Computed values

crystal; symmetry; case; theory; remark; resistivity ρ at 300 K [μΩ cm]
molybdenum phosphide; P-6m2; +1.5% biaxial strain in the (0001) plane; DFT-PBEsol; -; 10.9
RuPt; P-3m1; -; DFT-r2SCAN; -; 15.2
ZrVB4; P6/mmm; 1 + 1 superlattice; DFT-r2SCAN; doubtful: two programs disagree under PBEsol; 8.8
AgCuAl2; I-4m2; on the lattice of AgCuZn2; DFT-r2SCAN; -; 9.0